WC gives K<sub>2</sub>SF<sub>2</sub>Cl<sub>4</sub> in #139 (remark: doubtful) an electron effective mass m* of 0.89 m0.
BLYP+D3 predicts that HP1-SiS2 in P21/c (+2.4% shear strain between [010] and [100]) has an orientationally averaged effective hole mass (harmonic average) of 1.624 m0, a strain energy of 0.651 meV/atom and a shearing stress of 0.366 GPa.
vdW-DF-cx predicts that In<sub>3</sub>GaTeS<sub>3</sub> in #6 has a computed electronic band gap of 1.09 eV.
PBEsol predicts that Ag<sub>2</sub>MnI<sub>6</sub> in #225 has a lowest Γ-point phonon frequency excluding acoustic modes (imaginary reported as negative) of -90.30 cm-1.
MACE-MPA-0 (machine-learned potential) predicts that Ni3AuCu2Sn2 in Amm2 has a volume of 14.6 Å³ per atom.
r2SCAN predicts that Fr<sub>9</sub>SbAs<sub>2</sub> in #71 (remark: doubtful) has an orientationally averaged effective hole mass (harmonic average) of 0.840 m0.
When unstrained Fe (Im-3m) is measured, the band gap is 0 eV (a metal, no gap). LDA (VWN) predicts that bcc Fe in Im-3m (+3% biaxial strain in the (110) plane, other dimensions held) has a computed electronic band gap of 0.00 eV.
HSE12s gives CaPdSn<sub>6</sub> in #123 a DOS near E<sub>F</sub> (about ±0.2 eV) of 0.454 states/eV per atom.